{"compound": "Si(001)-(2×1):Cl", "system": "neutral Te atom on Si's site, 2.36 nm² cell", "method": "r2SCAN+rVV10", "remark": "includes a rearrangement of the surface", "⟨d(Te–host)⟩ for the bonds of Te in the top atomic layer [Å]": 2.61, "mean length of the Te atom's bonds to the host (in the third atomic layer (under a dimer row)) [Å]": 2.58}
{"compound": "oxygen-deficient ferroelectric o-phase Hf0.5Zr0.5O2 (Pca2_1), uncompensated, O-site vacancy fraction 4.69%", "system": "stress-free, one quasi-random Hf16Zr16O61 cell, single domain, axis 1 the long one and 3 along the polarization as counted from fluorite", "method": "GGA-PBEsol", "remark": "not checked against measurements", "elastic stiffness coefficient c44 (Voigt notation) [GPa]": 85, "elastic stiffness coefficient c55 (Voigt notation) [GPa]": 89, "elastic stiffness coefficient c66 (Voigt notation) [GPa]": 127}